Q: What does PBEsol ΔSCF on r²SCAN+rVV10 geometries give for a surface O atom (bonded to H and Si, and to B of the adsorbate; donating an H bond to O; 0.1 Å below the adsorbate-free surface's top heavy atom) beside intact adsorbed BCl3 on α-cristobalite SiO₂(101) surface with 4.9 single silanol groups per nm² (coverage 0.61 per nm²) (remark: its lab check passed, but had no case like this)?
A: The O 1s core-level binding energy (CLBE, from the surface's pre-adsorption vacuum level, aligned to one measured peak) is 540.06 eV and the O 1s BE shift from the substrate signal is 2.12 eV.